First-principles data

Ba3 Cl2 O5 W1 (Imm2)
functional: DFT-r2SCAN
largest longitudinal piezoelectric stress coefficient: 1.92 C/m²
largest longitudinal piezoelectric strain coefficient: 38.2 pC/N
largest longitudinal piezoelectric voltage coefficient: 216.1 mV m/N
largest piezoelectric shear coefficient: 45.2 pC/N
hydrostatic piezoelectric coefficient: 32.7 pC/N
largest coupling of a longitudinal thickness vibration: 34.6 %

H3 Li1 O5 S1 (R3)
functional: DFT-PBEsol
largest longitudinal piezoelectric stress coefficient: 0.19 C/m²
largest longitudinal piezoelectric strain coefficient: 6.9 pC/N
largest longitudinal piezoelectric voltage coefficient: 201.9 mV m/N
largest piezoelectric shear coefficient: 18.6 pC/N
hydrostatic piezoelectric coefficient: 5.6 pC/N
largest coupling of a longitudinal thickness vibration: 4.0 %

Br4 Hg1 Li2 (P4̄2m)
functional: DFT-PBEsol
largest longitudinal piezoelectric stress coefficient: 0.26 C/m²
largest longitudinal piezoelectric strain coefficient: 16.7 pC/N
largest longitudinal piezoelectric voltage coefficient: 236.2 mV m/N
largest piezoelectric shear coefficient: 44.0 pC/N
hydrostatic piezoelectric coefficient: 0.0 pC/N
largest coupling of a longitudinal thickness vibration: 4.1 %

B1 Cl3 H4 Li4 (P6₃cm)
functional: DFT-r2SCAN
largest longitudinal piezoelectric stress coefficient: 0.31 C/m²
hydrostatic piezoelectric coefficient: 1.2 pC/N
largest coupling of a longitudinal thickness vibration: 4.9 %
least principal strain coefficient in a field along the polar axis: -7.3 pC/N
largest coupling of a shear thickness vibration: 8.7 %
largest transverse coefficient e31,f of a clamped film: 0.32 C/m²

Cl4 Li2 Mg1 (Pmn2₁)
functional: DFT-PBEsol
largest longitudinal piezoelectric stress coefficient: 0.36 C/m²
largest longitudinal piezoelectric strain coefficient: 30.0 pC/N
largest longitudinal piezoelectric voltage coefficient: 551.3 mV m/N
largest piezoelectric shear coefficient: 38.0 pC/N
hydrostatic piezoelectric coefficient: 5.7 pC/N
largest coupling of a longitudinal thickness vibration: 15.6 %

Cl4 Hg1 Li2 (I4̄2m)
functional: DFT-PBEsol
largest longitudinal piezoelectric stress coefficient: 0.30 C/m²
largest longitudinal piezoelectric strain coefficient: 20.1 pC/N
largest longitudinal piezoelectric voltage coefficient: 317.2 mV m/N
largest piezoelectric shear coefficient: 46.2 pC/N
hydrostatic piezoelectric coefficient: 0.0 pC/N
largest coupling of a longitudinal thickness vibration: 7.2 %

Bi2 La1 O6 Sb1 (Cmc2₁)
functional: DFT-PBEsol
largest longitudinal piezoelectric stress coefficient: 0.63 C/m²
largest longitudinal piezoelectric strain coefficient: 10.0 pC/N
largest longitudinal piezoelectric voltage coefficient: 24.8 mV m/N
largest piezoelectric shear coefficient: 24.7 pC/N
hydrostatic piezoelectric coefficient: 2.8 pC/N
largest coupling of a longitudinal thickness vibration: 0.7 %

zirconium titanate (ZrTiO₄) (Pca2₁)
functional: DFT (LDA)
largest longitudinal piezoelectric stress coefficient: 0.58 C/m²
largest longitudinal piezoelectric strain coefficient: 3.1 pC/N
largest longitudinal piezoelectric voltage coefficient: 13.2 mV m/N
largest piezoelectric shear coefficient: 8.1 pC/N
hydrostatic piezoelectric coefficient: 2.2 pC/N
largest coupling of a longitudinal thickness vibration: 0.5 %

Cs3 F7 Pb2 (Pc)
functional: DFT-r2SCAN
largest longitudinal piezoelectric stress coefficient: 0.56 C/m²
largest longitudinal piezoelectric strain coefficient: 32.2 pC/N
largest longitudinal piezoelectric voltage coefficient: 240.3 mV m/N
largest piezoelectric shear coefficient: 68.8 pC/N
hydrostatic piezoelectric coefficient: 3.8 pC/N
largest coupling of a longitudinal thickness vibration: 6.5 %

sodium tin trifluoride (NaSnF₃) (P6₃mc)
functional: DFT-PBEsol
largest longitudinal piezoelectric stress coefficient: 0.53 C/m²
largest longitudinal piezoelectric strain coefficient: 27.4 pC/N
largest longitudinal piezoelectric voltage coefficient: 450.8 mV m/N
largest piezoelectric shear coefficient: 59.6 pC/N
hydrostatic piezoelectric coefficient: 20.1 pC/N
largest coupling of a longitudinal thickness vibration: 20.3 %

I4 Li3 Na1 (Pca2₁)
functional: DFT-r2SCAN
largest longitudinal piezoelectric stress coefficient: 0.32 C/m²
largest longitudinal piezoelectric strain coefficient: 38.6 pC/N
largest longitudinal piezoelectric voltage coefficient: 622.2 mV m/N
largest piezoelectric shear coefficient: 46.8 pC/N
hydrostatic piezoelectric coefficient: 6.8 pC/N
largest coupling of a longitudinal thickness vibration: 11.4 %

Cl1 F1 H1 Rb1 (Cm)
functional: DFT-PBEsol
largest longitudinal piezoelectric stress coefficient: 0.19 C/m²
hydrostatic piezoelectric coefficient: 5.6 pC/N
largest coupling of a longitudinal thickness vibration: 3.2 %
largest transverse coefficient e31,f of a clamped film: 0.20 C/m²
largest harvesting figure e31,f²/ε: 0.9 GPa

Ge1 O8 Zr3 (I4̄2m)
functional: DFT-PBEsol
largest longitudinal piezoelectric stress coefficient: 1.81 C/m²
largest longitudinal piezoelectric strain coefficient: 26.6 pC/N
largest longitudinal piezoelectric voltage coefficient: 90.3 mV m/N
largest piezoelectric shear coefficient: 66.7 pC/N
hydrostatic piezoelectric coefficient: 0.0 pC/N
largest coupling of a longitudinal thickness vibration: 5.0 %